First-principles data

| crystal | system | functional | remark | segregation energy from substitutional solution in bulk copper (negative when the solute is bound) [eV] |
|---|---|---|---|---|
| Zn at the Σ3 (112)[1-10] symmetric tilt grain boundary in fcc Cu | substituting for Cu on the boundary plane, one solute atom per 0.63 nm² | r²SCAN | this method missed its lab check | -0.03 |